Computed values

PBEsol run on LaNbO4 in P-4m2 finished: hole mass (harmonic mean over directions) = 6.902 m_e